DFT (r2SCAN) gives ordered Ge0.5SnSi1.5N4 (Pm) a static permittivity of 9.9.